Simulation summary

1. VMoO5 (space group P4/n), two-dimensional structure, 1-layer: r2SCAN+D3(BJ) cleaving energy 0.69 J/m²
2. In3Ga2AlN6 (space group Cm): GFN1-xTB (tight binding) Voigt–Reuss–Hill shear modulus 37.63 GPa, E_VRH 98.71 GPa, highest Γ-point phonon frequency of the simulation cell 508.1 cm-1, enthalpy of mixing ΔH_mix from the P31m end members Ga5AlN6 and In5AlN6 -61.92 meV/atom, Poisson's ratio (Hill) 0.311, empirical-model Hv 5.682 GPa
3. ordered SnSe0.2Te0.8 (space group R-3m): PET-OMat-S (machine-learned potential) (remark: without LO-TO splitting) top zone-centre optical mode 146 cm-1
4. Zr3MoC4 (space group R-3m): PET-OMat-S (machine-learned potential) incompressibility 240 GPa
5. MoW3S8 (space group R3m), sheet, 1 layer: DFT (LDA) VBM depth below vacuum 6.03 eV
6. B2 RuSi (110) surface, d_slab = 4.1 Å: DFT-PBEsol surface energy σ 2.13 J/m²
7. AgIn (11-20) surface (space group P3m1), d_slab = 6.2 Å: DFT (LDA) (remark: doubtful: it includes the strain energy of another functional's geometry) surface energy σ 0.65 J/m²
8. orthorhombic perovskite BaZrS3 (100) surface, d_slab = 3.5 Å: DFT-PBEsol electron affinity (EA) 4.13 eV
9. Nb2Cr2CN (110) surface (space group P4mm), d_slab = 4.3 Å: DFT-PBEsol (remark: doubtful) average DOS within approximately ±0.2 eV of the Fermi level 0.582 states/eV per atom
10. ordered Ga0.75Al0.25As (space group Cm): DFT (LDA) E_form -0.34 eV per atom
11. Sc8AlInN10 (space group P2/m): PET-OMAD-S (machine-learned potential) isotropic aggregate VS 5.407 km/s, elastic Debye temperature θD 799.6 K
12. Li7ZnSi4 (space group Cm), middle pair: DFT-PBEsol minimum Zn–Zn separation 3.607 Å
13. rock-salt LiBr (space group Fm-3m), (001) surface, 8.1 Å film: DFT (LDA) surface energy σ 0.22 J/m²
14. ordered Cd0.5Hg0.5Se0.5Te0.5 (11-20) surface (space group P3m1), d_slab = 6.8 Å: DFT-r2SCAN electron affinity (EA) 4.15 eV
15. ordered PbZr0.5Ti0.5O3 (space group P4mm): DFT-r2SCAN lattice constant a 5.646 Å, length of lattice vector c 4.325 Å
16. SmTe (space group P63/mmc), (10-10) surface, 3.8 Å film: DFT (LDA) work function φ 3.63 eV